Simulation summary

Q: What does ωB97M(2) with measured sublimation enthalpies and rev-vdW-DF2's formation energy of the solid give for the reaction Ni(dmap)2(g) + 2 SiH3Cl(g) → NiSi(s) + 2 CH3N(CH3)CH2C(CH3)O(g) + SiCl2(g) + 4 H2(g) (dmap: 1-dimethylamino-2-propoxide) (remark: the same calculation in ωB97M-V missed its lab check)?
A: The reaction enthalpy ΔH at T = 298 K is 1.89 eV.

Task: estimate the PBE0-D3(BJ) result for gaseous WCl5(NH2Me).
Answer: magnitude of the dipole moment 5.36 D, orbital energy of the HOMO -6.56 eV, calculated ε_LUMO − ε_HOMO 2.35 eV, zero-point vibrational energy 197.5 kJ mol⁻¹, standard absolute molar entropy, 298 K 486 J/(mol K) and harmonic vibrational frequency of the most intense IR band 368 cm-1

Q: What does r²SCAN molecular dynamics give for the recoil ejection of SiF from the surface of Cl-terminated Si(100)-(2×1) (initially one Cl per dimer atom) with 3.4 Cl atoms per nm² replaced by F (COM kick to SiF along the outward normal, E_recoil = 8.091 eV, 3 Si-Si bonds to slab, group's Si at depth 1.93 Å from topmost atom, A_cell = 1.18 nm², T = 0 K, one run)?
A: The maximum attractive force on the departing SiF is 4.79 eV/Å, the vertical displacement of SiF at maximum force is 1.18 angstrom, the off-normal angle of the SiF trajectory as it gets clear of the surface is 27 degrees, the lateral kinetic energy of SiF as it clears the surface is 0.13 eV, the kinetic energy of SiF in its center-of-mass frame as it clears the surface is 0.12 eV and the slab kinetic energy as SiF clears the surface is 0.67 eV.

Task: estimate the transition-state theory on rev-vdW-DF2//r²SCAN+rVV10 result for tetrakis(dimethylamido)hafnium adsorbed on a full inhibitor layer of trichloro(propyl)silane (bound by Si(nPr)Cl3 + H* → SiC3H7Cl2* + HCl; 2.5 per nm²), less one molecule per cell, on amorphous HfO2 film surface with an areal OH density of 6.7/nm² (surface cell area 1.19 nm²) (remark: not checked against measurements; one patch of a glass that a learned potential made; with estimated vibrations).
Answer: Arrhenius activation energy for molecular desorption (250 °C) 0.70 eV, log10 of the first-order rate constant for molecular desorption in s⁻¹ at 150 °C 10.7 and log10 of the first-order rate constant for molecular desorption in s⁻¹ at 250 °C 12.3

Task: estimate the transition-state theory on r²SCAN+rVV10 result for SiH3Cl adsorbed on amorphous Al2O3 with 7.2 OH per nm² (1.11 nm² cell, gas at 10 Pa) (remark: not checked against measurements; includes a surface proton's move; one patch of a glass that a learned potential made; the slab has a lower form).
Answer: log10(equilibrium coverage) of the molecularly adsorbed species at 250 °C, as a fraction of sites and with reactions neglected -3.8

Task: estimate the rev-vdW-DF2 result for adsorbed SiH2CH3 on Sc–Si-terminated ScSi(010) (lattice constants ordered c < a < b) (remark: the program warned about an electronic state).
Answer: net Bader charge of the adsorbate -0.67 e, Δφ on adsorption at 1.16 nm² per adsorbate 0.53 eV and highest unscaled harmonic adsorbate frequency ω_max 3010 cm-1

Task: estimate the HSE06 on r²SCAN+rVV10 geometries result for tetragonal (P42/nmc) HfO2 with uncompensated vacancies on 3.12% of the O sites (clamped to the polar phase's (111) plane at -2% biaxial strain, in its own lowest orientation, Hf32O62 cell) (remark: not checked against measurements; the tetragonal cell is distorted, and is tetragonal only on average).
Answer: calculated bandgap (counting any defect levels) 2.09 eV

Task: estimate the DFT-r2SCAN result for wurtzite Al0.67Sc0.33N with Hf on 18.8% of the cation sites and compensating vacancies on 6.25% of the cation sites (stress-free, one quasi-random Al20Sc16Hf9N48 cell).
Answer: √(C_33^D/ρ) 6.58 km/s

Task: estimate the r²SCAN+rVV10 result for a cobalt film strained to the in-plane lattice constant of bare TaC(100) (θ = 3 ML).
Answer: workfunction 4.32 eV, minimum first-layer–substrate C distance 1.90 angstrom, net atomic charge from Bader analysis, per first-layer atom 0.01 e, magnitude of the topmost atomic layer's Hirshfeld magnetic moment per atom (spin only) 2.08 μ_B and top-layer d-band center, ε_d − E_F -1.80 eV

Q: What does HSE06 ΔSCF on r²SCAN geometries give for the V_N–O_N complex in beta-Si3N4 (charge 0, on the N site with 3 Si at 1.73 Å and the N site with 3 Si at 1.73 to 1.74 Å, atom: Si with 2 N at 1.83 Å and 2 Si at 2.32 to 2.49 Å, 1.1 Å from the defect) (remark: such values missed their lab check; the frozen core may make Si's shifts 10 to 20% too large)?
A: The Si 2p BE shift vs. pristine crystal is -0.91 eV.

Task: estimate the r²SCAN with semicore states result for an O atom (bonded to 3 In at 2.08 to 2.17 Å) in amorphous In-Zn oxide (In:Zn = 5:1) (defect-free, quenched sample 1) (remark: such values missed their lab check; a learned potential made the glass).
Answer: ¹⁷O quadrupole coupling C_Q (eQV_zz/h) 3.61 MHz

Task: estimate the LAK on r²SCAN geometries result for an O atom (bonded to 4 In; 3.26 Å from the defect) (the higher in coupling of 2 such) at interstitial H (charge -1; as H on metal; nearest metals In at 1.8 Å, In at 1.9 Å, Ga at 2.8 Å, Ga at 3.0 Å and Ga at 3.7 Å) in amorphous In-Ga oxide (In:Ga = 3:1) (remark: such values missed their lab check; a learned potential made the glass; usually not the lowest form at this charge).
Answer: ¹⁷O quadrupole coupling C_Q (eQV_zz/h) 2.13 MHz

Task: estimate the r²SCAN-D4//ωB97X-D3(BJ) result for the gas-phase dissociative electron attachment e⁻ + Mg(OH)(OtBu) → Mg(OH)⁻ + OtBu (remark: not checked against measurements).
Answer: thermodynamic threshold energy at 0 K 2.86 eV

Task: estimate the transition-state theory on ωB97M-V//r²SCAN+rVV10 result for tetrakis(ethylmethylamido)hafnium adsorbed on a full inhibitor layer of butylphosphonic acid (bound by BuPO3H2 + OH* → PC4H10O3* + H2O; 3.4 per nm²), less one molecule per cell, on amorphous SiO2 with 4.1 OH per nm² (1.45 nm² cell) (remark: not checked against measurements; one patch of a glass that a learned potential made; the slab has a lower form; with estimated vibrations).
Answer: Arrhenius activation energy for molecular desorption (250 °C) 1.75 eV, log10 of the first-order rate constant for molecular desorption in s⁻¹ at 150 °C 3.9, log10 of the first-order rate constant for molecular desorption in s⁻¹ at 250 °C 8.0 and log10 of the first-order rate constant for molecular desorption in s⁻¹ at 350 °C 10.6

Task: estimate the LAK on r²SCAN geometries result for an In atom (bonded to 5 O; 3.31 Å from the defect) at an O vacancy (charge +2; the missing O was bonded to 1 In and 2 Ga; nearest metals In at 2.1 Å, Ga at 2.6 Å, Ga at 2.6 Å, In at 3.3 Å and Zn at 3.4 Å) in low-density a-InGaZnO4 (ρ = 5.53 g/cm³) (remark: such values missed their lab check, which had only other elements; a learned potential made the glass).
Answer: ¹¹⁵In quadrupole coupling C_Q (eQV_zz/h) 322 MHz

Task: estimate the PBE0-D3(BJ)//ωB97X-D3(BJ) result for gaseous Y(iPr-fmd) (name: (N,N'-diisopropylformamidinato)yttrium) (remark: not checked against measurements).
Answer: ionization energy without geometry relaxation 4.88 eV and adiabatic ionization energy 4.75 eV

Task: estimate the PBE0-D3(BJ)/SMD//B3LYP-D4 result for the aqueous reaction H2O2 + SiH(OH)2(GeH3) → H2O + SiH(OH)2(OGeH3) (undissociated molecules at 1 mol/L in pure water, no explicit solvent) (remark: checked against only a few measurements).
Answer: ΔG of reaction (25 °C) -453.6 kJ mol⁻¹

Task: estimate the r²SCAN ΔSCF on r²SCAN+rVV10 geometries result for an N atom (bonded to 3 H, and to Mg of the surface) of intact adsorbed NH3 on bare, unpassivated (100) MgO (adsorbate coverage of 0.71 per nm²) (remark: not checked against measurements).
Answer: N 1s CLS relative to N coordinated to 3 H in an isolated NH3 molecule -0.21 eV, initial-state term of ΔE_B(N 1s) relative to N attached to 3 H in NH3 gas 1.08 eV and final-state term of ΔBE(N 1s) vs. gas-phase NH3 (reference N bonded to 3 H) -1.29 eV

Task: estimate the transition-state theory on ωB97M(2)//PBE0-D3(BJ) result for the gas-phase reaction RuCpEt(CO)2 + H2O → RuCp(OH)(CO)2 + C2H6 (remark: not checked against measurements; the barrier from the reactants' complex may be much higher).
Answer: log10 of the effective first-order rate constant in s⁻¹ for 100 Pa of coreactant at 200 °C -22.3, log10 of the effective first-order rate constant in s⁻¹ for 100 Pa of coreactant at 300 °C -18.0 and log10 of the effective first-order rate constant in s⁻¹ for 100 Pa of coreactant at 400 °C -14.9

Task: estimate the DFT-r2SCAN result for layered hexagonal Al0.83Sc0.17N alloyed with Lu (12.5% of the cation sublattice), flat layers imposed (zero pressure, one Al34Sc8Lu6N48 SQS) (remark: not checked against measurements).
Answer: a-axis lattice parameter 3.438 angstrom and lattice constant c 4.327 angstrom

Task: estimate the RPBE result for an O vacancy near the interface of amorphous Al2O3 on bixbyite In2O3(001) (2.4 Å into the bixbyite In2O3 from interface 1, total charge 0, reaction: the O vacancy + H2 → 2 H on its cations) (remark: one path at one site in one model; the products have a lower arrangement; not checked against measurements).
Answer: E_FS relative to neutral site + H2(g) 1.44 eV

Task: estimate the HSE06//r²SCAN+rVV10 result for the removal of one surface atom as InCl3(g) on Cl-adsorbed InP(110) (θ = 2.7 Cl/nm², initially adsorbate-free surface) (1.47 nm² supercell) (remark: not checked against measurements; a rebuilt layer, which a real surface needn't reach; an upper bound).
Answer: energy cost of removal at the easiest site found, with any ligands abstracted from the surface 3.80 eV

Q: What does ωB97M(2)//PBE0-D3(BJ) give for gaseous Cr(PF3)5?
A: The triplet energy relative to the singlet state is 73.9 kJ mol⁻¹.

Task: estimate the HSE06 (partly with r²SCAN force constants) + T-matrix and Boltzmann transport result for Zr_Al in wurtzite AlN (space group #186) (charge state +1, free-carrier scattering neglected, defect concentration 1 × 10²⁰ cm⁻³, directionally averaged) (remark: the same calculation in r2SCAN missed its lab check on dopants that give free carriers; the defect's scattering is probably a little low).
Answer: lattice thermal conductivity suppression (1 − κ_L/κ_L,0) at 300 K 59 % and additional thermal resistivity at 300 K 4.2 m K/kW

Q: What does PBEsol + Boltzmann transport give for tetragonal WSi2 (remark: the same calculation in r2SCAN missed its lab check)?
A: The electrical resistivity due to phonon scattering at 295 K, current along a is 12.9 μΩ-cm, the electron-phonon resistivity at 295 K along [001] is 8.61 μΩ-cm and the phonon-limited electrical resistivity at 295 K, averaged over directions is 11.0 μΩ-cm.

Task: estimate the PBE0-D3(BJ)//ωB97X-D3(BJ) result for the gas-phase ion-pair formation e⁻ + BCl2(StBu) → BCl(StBu)⁺ + Cl⁻ + e⁻ (remark: not checked against measurements).
Answer: thermodynamic threshold energy at 0 K 7.87 eV

Task: estimate the DLPNO-CCSD(T)/CBS//B3LYP-D4 plus ωB97M-V/SMD solvation result for the aqueous cleavage of the Si-O bond of Si(CH2Cl)(OH)2-OSiH3 (a cluster model of a low-k film or a silane's monolayer) by OH⁻ (3 further explicit waters, etchant at 1 mol/L, associative path) (remark: this method missed its lab check).
Answer: Gibbs free energy barrier at 25 °C (largest rise from the reactants or any preceding minimum) 56.1 kJ mol⁻¹ and log10 k (Eyring, per bond, k in s⁻¹, 25 °C, 1 M etchant) 3.0

Task: estimate the r²SCAN+rVV10 result for one Kr atom in OSG (SiCOH) with a Si-CH2-Si to Si-O-Si ratio of 1:3 (Si32C16O48H32 cell) (one cell's bottleneck, ring composition 8 Si, 2 C, 6 O, center 1.7 Å from the nearest unperturbed host atom, shortest guest–host distance 2.77 Å (Kr–H)) (remark: not checked against measurements; the glass is a bond-switching model).
Answer: activation energy for permeation, from the gas phase to the top of the easiest path through the glass 0.89 eV, percolation barrier for diffusion through the glass, measured from the deepest site 1.15 eV and zero-point energy correction to the permeation barrier 0.01 eV

Task: estimate the DFT-r2SCAN result for an O atom (bonded to 2 Ga and 1 Zn; 2.74 Å from the defect) at interstitial H (charge -1; as H on metal; nearest metals In at 1.8 Å, Zn at 2.0 Å, In at 2.8 Å, Ga at 2.9 Å and Zn at 3.2 Å) in amorphous In-Ga-Zn-O (In:Ga:Zn = 1:3:2) (remark: not checked against measurements; a learned potential made the glass; usually not the lowest form at this charge; without the cell's charged background, about 0.2 eV higher per unit of positive charge; with the core hole its sign may differ).
Answer: ΔE_B(O 1s, initial state) with respect to the pristine-film O average -0.34 eV and O 1s BE shift (initial state only, same atom, defective minus pristine) -0.02 eV

Task: estimate the DFT-r2SCAN result for the (1 0 11)[010] symmetric tilt grain boundary in C11b MoSi2.
Answer: shortest Mo–Mo interatomic distance 3.08 angstrom, min. Mo-Si interatomic distance, d_min 2.35 angstrom and shortest Si–Si interatomic distance 2.39 angstrom

Q: What does LAK ΔSCF on r²SCAN geometries give for an In atom (neighbours O at 2.07, 2.08, 2.10 and 2.13 Å; nearest metal Ga at 3.12 Å; 2.49 Å from the defect) at interstitial H (charge +1; as a hydroxyl; nearest metals Zn at 2.4 Å, In at 2.5 Å, Zn at 2.5 Å, In at 2.6 Å and In at 2.6 Å) in amorphous In-Ga-Zn-O (In:Ga:Zn = 4:2:3) (remark: not checked against measurements; a learned potential made the glass; without the cell's charged background, about 0.2 eV higher per unit of positive charge)?
A: The ΔE_B(In 3d) with respect to the pristine-film In average is 0.37 eV.

Task: estimate the scalar-relativistic r²SCAN result for the Li + Hf system (two neutral atoms in free space) (for the lowest state found, signed by the polarity of the hafnium end).
Answer: net electric dipole at a pair distance of 0.4 Å 0.98 D, net electric dipole at a pair distance of 0.45 Å 1.19 D, net electric dipole at a pair distance of 0.5 Å 0.93 D, net electric dipole at a pair distance of 0.6 Å 1.46 D, net electric dipole at a pair distance of 0.7 Å 1.90 D and net electric dipole at a pair distance of 0.8 Å 2.13 D